the reactant complex of the gas-phase protolysis Al(CH3CH(CH3)O)(CH3)2 + N2H4 → Al(CH3CH(CH3)O)(NH2NH)(CH3) + CH4, singlet | ωB97X-D3(BJ) | d(H–C) for the bond formed by the reaction 3.04 Å | Mayer bond order (MBO) of the H–C bond created during the reaction 0.00
transition state of the gas-phase protolysis Pt(CH3)3Cp + CH3C(O)OH → Pt(CH3C(O)O)(CH3)2Cp + CH4, via the spin-singlet route | ωB97X-D3(BJ) | H-C distance (forming bond) 1.42 Å | Mayer bond order of the forming H-C bond 0.44